According to LAK, substitutional F_O in the TiN(001)-electrode/a-HfO₂/TiN(001)-electrode stack (N = 8.6×10¹³ cm⁻², 2.0 Å from the electrode's outermost plane at interface 1, site with 2 Hf and 1 Ti bonds) (remark: one site in one model) has a change in the electrode's Bader electron count caused by the defect of 0.48 and a QTAIM atomic charge of F of -0.82 e.